Simulation summary

Be2ZnSe3 (Cc); r2SCAN; minimum first-shell distance around Be: 2.224 Å; distance from Be to its farthest first-shell neighbor: 2.270 Å